α-cristobalite SiO2(101) with 4.9 single silanols per nm², C atom (bonded to 2 H, O and C; one of 4 alike) of intact adsorbed Ti(OEt)4, coverage 0.61 per nm²
functional: r2SCAN ΔSCF on r2SCAN+rVV10 geometries
remark: not checked against measurements
core-level C 1s binding-energy shift (relative to C bonded to 2 H, O and C in gaseous Ti(OEt)4): -0.46 eV
initial-state part of the C 1s shift (relative to C bonded to 2 H, O and C in gaseous Ti(OEt)4): 0.27 eV
final-state (screening) part of the C 1s shift (relative to C bonded to 2 H, O and C in gaseous Ti(OEt)4): -0.73 eV